Simulation summary

[r²SCAN] Cd2 O1 Se1 (Pnma, no. 62): Bader partial charge averaged over Cd sites = 1.04 e, Bader partial charge averaged over O sites = -1.20 e, Bader partial charge averaged over Se sites = -0.88 e
[r²SCAN+rVV10] Al1 As1 Se4 (C2/c, no. 15): pressure derivative of the band gap = -169 meV/GPa, calculated hydrostatic deformation potential of the gap (dE_g/dlnV) = 1.99 eV, calculated V(∂Eg^dir/∂V) = 0.95 eV, bulk modulus (K) = 11.8 GPa